formula & symmetry & theory & result \\
\hline
rhombohedral BZO & R-3c & DFT-r2SCAN & shortest Zr–O bond length 2.10 angstrom; shortest Ba–O bond length 2.93 angstrom \\
Ba3Lu2O7 & I4/mmm & DFT-r2SCAN & shortest Lu–O bond length 2.14 angstrom; shortest Ba–O bond length 2.59 angstrom \\
perovskite potassium copper trifluoride & I4/mcm & DFT-r2SCAN & shortest Cu–F bond length 1.88 angstrom; shortest K–F bond length 2.84 angstrom \\
MnAl2TeO8 & Cmmm & r2SCAN+U & shortest Al–O bond length 1.85 angstrom; shortest Mn–O bond length 1.87 angstrom; shortest Te–O bond length 1.91 angstrom \\
chalcopyrite LiInTe2 & I-42d & r2SCAN+rVV10 & shortest Li–Te bond length 2.74 angstrom; shortest In–Te bond length 2.80 angstrom \\
tetragonal Mg5Te4S & I-4m2 & r2SCAN+rVV10 & shortest Mg–S bond length 2.51 angstrom; shortest Mg–Te bond length 2.77 angstrom \\
rhombohedral Sr2FeRhO6 & R-3 & r2SCAN+U & shortest Rh–O bond length 1.95 angstrom; shortest Fe–O bond length 1.99 angstrom; shortest Sr–O bond length 2.59 angstrom \\
tetragonal Na2NbF6 & P42/mnm & DFT-r2SCAN & shortest Nb–F bond length 1.94 angstrom; shortest Na–F bond length 2.23 angstrom \\
tetragonal K2MgF4 & I4/mmm & DFT-r2SCAN & shortest Mg–F bond length 1.98 angstrom; shortest K–F bond length 2.63 angstrom \\
rhombohedral Bi2InSe4 & R-3m & r2SCAN+rVV10 & shortest Bi–Se bond length 2.85 angstrom; shortest In–Se bond length 2.89 angstrom \\
CaBi2F12 & P-1 & r2SCAN+rVV10 & shortest Bi–F bond length 1.96 angstrom; shortest Ca–F bond length 2.25 angstrom \\
tetragonal zirconium monosulfide & P4/nmm & DFT-r2SCAN & shortest Zr–S bond length 2.62 angstrom \\